First-principles data

Calculations on tetragonal Mg2HfTl (P4/mmm) with r2SCAN yield a magnetization M of 0.00 μ_B/atom.
Calculations on orthorhombic WNiB2 (Pnma) with r2SCAN yield a magnetization M of 0.00 μ_B/atom.
Calculations on orthorhombic NaRhSn (Pnma) with PBEsol yield a magnetization M of 0.00 μ_B/atom.
Calculations on monoclinic CuSe2Cl (P2_1/c) with r²SCAN+D4 yield a magnetization M of 0.00 μ_B/atom.
Calculations on tetragonal TiTcSi4 (P4/mmm) with r2SCAN yield a magnetization M of 0.00 μ_B/atom.
With r2SCAN, we obtain for orthorhombic PtCu4Zn2 (Immm) a magnetization M of 0.00 μ_B/atom.
Calculations on monoclinic Sr4Re7O28Cl (P2) with r2SCAN yield a magnetization M of 0.00 μ_B/atom.
With r²SCAN+rVV10, we obtain for monoclinic AgPb2InS4 (C2/m) a magnetization M of 0.00 μ_B/atom.
Calculations on RbBeAs (C2/m) with HSE06 yield a magnetization M of 0.00 μ_B/atom.
Calculations on orthorhombic NbRuB3 (Cmcm) with PBEsol yield a magnetization M of 0.00 μ_B/atom.
With r²SCAN+rVV10, we obtain for tetragonal Sr4SbAsO (I4mm) a magnetization M of 0.00 μ_B/atom.
With optB86b-vdW, we obtain for TaTe4 (P4/mcc) a magnetization M of 0.00 μ_B/atom.